First-principles data

Crystal; Space group; System; Theory; Remark; Defect–dislocation interaction energy at E_F = E_g/2 above the VBM, attraction counted as positive, charge +1 at the core and +3 in bulk [eV]
SiC; P63mc; Cl on C's site at the C core of the basal 30° Shockley partial, 4H polytype, Burgers vector 1/3⟨1-100⟩, line along ⟨11-20⟩, glide plane (0001), core structure: glide set, with its core atoms paired along the line, one defect per 12.3 Å of line; dielectric-dependent r2SCAN hybrid on r2SCAN geometries; the same calculation in r2SCAN missed its lab check in Si; 3.90